According to r2SCAN molecular dynamics, the recoil ejection of Cl from the surface of rearranged form of amorphous SiO2 with OH, then modified (OH replaced by Cl: 0.7 per nm²) (kick along the outward normal to the Cl atom, which has 1 Cl-Si bond to the surface and lies 0.81 Å below the highest atom, 1.45 nm² cell at 0 K, one trajectory after a recoil of 6.207 eV) (remark: a learned potential made the glass) has a local moment μ_Cl (within atomic spheres, t = 10.3 fs) of 0.00 μB, a local moment μ_Cl (within atomic spheres, t = 19.3 fs) of 0.00 μB, a local moment μ_Cl (within atomic spheres, t = 32.8 fs) of 0.00 μB, a local moment μ_Cl (within atomic spheres, t = 49.3 fs) of 0.40 μB, a local moment μ_Cl (within atomic spheres, t = 73.3 fs) of 0.46 μB and a local moment μ_Cl (within atomic spheres, t = 104.8 fs) of 0.53 μB.
At the RPBE on r2SCAN geometries level, a Ga atom occupying a Ti lattice site in TiN [Fm-3m] (rich limits set by the pure elements or spontaneous vacancies, ignoring other compounds) (remark: not checked against measurements) shows a heat of solution of bulk gallium at the Ti-rich limit of 3.23 eV and a heat of solution of bulk gallium at the N-rich limit of 1.47 eV.
According to DD-PBE0 on HSE06 geometries, a C atom occupying an Al lattice site next to a Zr atom occupying an Al lattice site in sapphire (Al2O3) (charge +1, spin 1/2, about C3 symmetry, nucleus: Al with 6 O at 1.84 to 1.96 Å, 2.96 Å from the atom with the most spin, mean of 3 alike) (remark: this charge is never the stable one; the isotropic part lacks core polarization) has an isotropic component of the aluminum-27 hyperfine interaction of 5.16 MHz and an axial part b of the aluminum-27 hyperfine interaction (A∥ = A_iso + 2b) of 0.93 MHz.
At the vdW-DF2 level, AsH3 on unpassivated, bare Pd(111) (coverage 0.95 per nm², intact) (remark: the same calculation in r2SCAN+rVV10 missed its lab check; at best metastable, as a reacted form is lower in r2SCAN+rVV10) shows an adsorbate binding energy Eb (more negative = stronger binding) of -0.74 eV.
At the PBEsol level, Co [Fm-3m] (in shear on (111) along [11-2], other stresses relaxed) (remark: past the first instability in PBEsol) shows a length of the most stretched Co–Co bond at 10.5% shear strain of 2.565 Å, a length of the most stretched Co–Co bond at 12.2% shear strain of 2.584 Å, a length of the most stretched Co–Co bond at 14% shear strain of 2.603 Å, a length of the most stretched Co–Co bond at 15.7% shear strain of 2.622 Å, a length of the most stretched Co–Co bond at 17.5% shear strain of 2.643 Å and a length of the most stretched Co–Co bond at 21% shear strain of 2.684 Å.
According to RPBE, Ag at the Σ9 (221)[1-10] symmetric tilt grain boundary in fcc Rh (1.15 solute atoms per nm²) (remark: the same calculation in r2SCAN missed its lab check) has a segregation energy at the most stable site, relative to the most stable site in bulk Rh (negative = bound) of -0.32 eV.
At the r2SCAN+rVV10 level, CO on GaN(0001) with 0.75 F per top Ga atom (coverage 0.95 per nm², intact) (remark: the slab has an unscreened polarization field) shows a min. d(C–Ga), adsorbate C to surface Ga of 2.12 Å and a largest change in carbon-oxygen bond length on adsorption of -0.010 Å.
At the r2SCAN ΔSCF level, La on Hf's site next to Sn on Hf's site in monoclinic HfO2 [P21/c] (charge -1, atom: O with 3 Hf at 2.04 to 2.16 Å, 2.7 Å from the defect) (remark: such values missed their lab check) shows a ΔEB(O 1s) relative to the same site in the perfect lattice of -0.89 eV, an O 1s BE shift referenced to the mean over O sites in the pristine host of -0.64 eV, an O 1s initial-state CLS vs. the equivalent site in defect-free bulk of -0.87 eV and a ΔEB(O 1s) due to final-state effects (vs. the same site in the pristine host) of -0.02 eV.
According to r2SCAN ΔSCF, a Ga atom (with a share of the trapped electrons; neighbours O at 1.84, 1.89 and 2.00 Å; nearest metal Ga at 2.47 Å; 1.57 Å from the defect) at an O vacancy (charge 0; the missing O was bonded to 2 Ga; nearest metals Ga at 1.6 Å, Ga at 1.7 Å, Ga at 2.6 Å, In at 3.3 Å and In at 3.5 Å) in a-InGaO (In:Ga = 1:2) (remark: not checked against measurements; a learned potential made the glass) has a Ga 2p XPS binding energy shift vs. the mean over Ga atoms in the defect-free film of -0.27 eV.
According to ωB97M-V//ωB97X-D3(BJ), the product complex of the gas-phase ligand exchange Sc(N(CH3)2)3 + AlCl3 → Sc(N(CH3)2)2Cl + Al(N(CH3)2)Cl2 (singlet) (remark: not checked against measurements) has a ΔH(298 K) relative to separated reactants of -352.9 kJ/mol.
At the PBE0-D3(BJ)/SMD//B3LYP-D4 level, H3PO4-mediated Si–N bond cleavage in the Si(NHSiH3)2(NH2)-NH2 cluster model of SiN_x in water (3 further explicit waters, etchant at 1 mol/L, an alternative to the lowest path found, associative path) (remark: this method missed its lab check; ωB97M-V's Si-N barriers are far below those from measured etch rates) shows an overall free-energy barrier ΔG‡ (25 °C, largest climb from the reactants or any earlier minimum) of 27.7 kJ/mol.
According to transition-state theory on PBEsol with r2SCAN+rVV10's prefactor, a single Hf adatom at a square-microfacet (A-type) step on the Re(0001) surface (remark: the same calculation in r2SCAN+rVV10 missed its lab check on barriers) has a hop frequency per pathway for crossing the descending step at 25 °C of 0.00071 s⁻¹, a hop frequency per pathway for crossing the descending step at 100 °C of 0.88 s⁻¹, a hop frequency per pathway for crossing the descending step at 250 °C of 3000 s⁻¹ and a hop frequency per pathway for crossing the descending step at 400 °C of 270000 s⁻¹.
At the r²SCAN level, a Ga atom (bonded to 4 O; 3.57 Å from the defect) at an O vacancy holding two H (charge 0; as two H on metals; the missing O was bonded to 1 In, 2 Ga and 1 Zn; nearest metals Ga at 2.0 Å, Ga at 2.2 Å, In at 2.3 Å, Zn at 2.8 Å and Ga at 3.4 Å) in amorphous phase of In-Ga-Zn-O with 2:3:1 cation stoichiometry (remark: not checked against measurements; a learned potential made the glass; with the core hole its sign may differ) shows an initial-state Ga 1s core-level shift (CLS) from the mean Ga binding energy in the defect-free film of -0.51 eV and an initial-state Ga 1s core-level binding energy shift relative to the same atom in the defect-free structure of 0.07 eV.
At the DD-RSH-CAM level, a Ba atom occupying an As lattice site in As2Se3 [C2/m] (on the 4i site with 6 Se neighbours at a mean 2.68 Å) shows a shortest Ba–Se separation, defect charge +1 of 3.09 Å, a Ba off-site displacement, q = +1 of 1.34 Å, a shortest Ba–Se separation, defect charge -1 of 3.00 Å and a Ba off-site displacement, q = -1 of 0.98 Å.
At the HSE06 ΔSCF on r2SCAN+rVV10 geometries level, a surface Ti atom (bonded to 5 O, and to O of the adsorbate; 1.5 Å below the adsorbate-free surface's top heavy atom) beside intact adsorbed EtCOOH on OH-terminated anatase TiO2(001) (4.7 terminal OH nm⁻²) (coverage 0.78 per nm²) (remark: the real surface's full reconstruction is left out; less sure for a transition metal in a compound) shows a binding energy offset of the titanium 2p3/2 photoemission peak from the substrate's own peak of 0.20 eV.
At the rev-vdW-DF2 level, an ordered monolayer of the thiol C11H25NS (R-SH → RS* + H*, R = 11-aminoundecyl, H* on a surface anion) on clean AlN(10-10) surface (4.32 molecules per nm², 2 per cell) (remark: this kind of calculation missed its lab check; such tilts were far too large) shows an average tilt of the tails away from the perpendicular to the surface of 39 deg.
At the HSE06 on r2SCAN geometries level, an extra Ni atom in amorphous silicon oxycarbide with 9% C and no H (mean over cells' lowest sites) (remark: not checked against measurements; the glass is a bond-switching model) shows a (2+/+) CTL above the VBM of 1.60 eV, a (+/0) CTL above the VBM of 3.38 eV and a (0/−) CTL above the VBM of 3.86 eV.
According to DD-r2SCAN, a Cu atom occupying a La lattice site in A-type La2O3 (net spin 1 μB at charge -1 and 0 μB at charge -2) (remark: it has rearranged away from the named sites; such values missed their lab check) has a photon energy of vertical emission on electron capture at charge -1, if radiative of 0.75 eV and a vertical defect-to-conduction-band transition energy, initial charge -2 of 4.60 eV.
According to harmonic transition-state theory on RPBE//rev-vdW-DF2, the dissociation step *CNH2 → *NH2 + *C on the Si-terminated (110) facet of Mo5Si3 has a lg(k_fwd/s⁻¹) at 200 °C of -7.9, a lg(k_fwd/s⁻¹) at 300 °C of -4.3, a lg(k_fwd/s⁻¹) at 400 °C of -1.7 and a log10 of the reverse rate coefficient in s⁻¹ per surface site at 300 °C, for unit coverages of the reacting species of -1.8.
According to DD-PBE0 + transition-state theory with r2SCAN prefactors, the F_O defect in a-Ga-Zn-O (Ga/Zn = 1/5) (mean over sites) (remark: a learned potential made the glass; not checked against measurements; a lower hop is often missed; one hop doesn't show how mobile it is) has a log10 of the lowest-barrier F jump rate, s⁻¹, charge state +1, T = 100 °C of -5.6, a log10 of the lowest-barrier F jump rate, s⁻¹, charge state +1, T = 250 °C of -0.2 and a log10 of the lowest-barrier F jump rate, s⁻¹, charge state +1, T = 400 °C of 2.8.
At the r²SCAN level, the Si-Cl pair (Si on Ru's site and Cl off-centre on a vacant Ru site) in Ru [P6_3/mmc] (96-site supercell, 3.21 Å apart, on lattice sites 2.71 Å apart, sharing no host neighbours, Cl beside 4 Ru) (remark: this method missed its lab check on indium's pairs in Cu and Ag; may include binding to the vacancy beside Cl; the interaction reaches far, so further shells and periodic images may matter) shows a binding energy of the complex (positive if association is favoured) of 0.212 eV.
According to r2SCAN+rVV10, the removal of one surface atom as H2O(g) on hydroxylated monoclinic ZrO2(001), with 7.5 bridging OH per nm², after adsorbing 0.9 HCl per nm² (1.07 nm² cell) (remark: not checked against measurements; an upper bound) has a lowest-energy removal cost among the sites examined, any ligands taken off the surface of 1.91 eV.
At the rev-vdW-DF2 level, the reaction Ni(CH2CHCH2)(Cp)* → Ni(cyclo[CCHCHCHCH])(CH2CHCH2)* + H* on Ni-terminated δ-Ni2Si(100) (axes b < a < c) precovered with 13.4 Si per nm² (1.05 nm² cell) (remark: this method missed its lab check on clean surfaces' barriers; the surface itself rearranges; DFT didn't follow the whole path; it binds differently on the clean surface) shows a ΔΔE_TS (covered − clean, each vs. gas phase) of 0.69 eV.
According to TASK on r2SCAN geometries, GaSb (space group F-43m) doped with 5.5×10²⁰ cm⁻³ Si occupying 3.12% of the Ga sublattice (periodic array of neutral dopants, at the undoped r2SCAN+rVV10 lattice, no spin-orbit coupling) (remark: not checked against measurements) has a computed host bandgap before doping of 0.891 eV.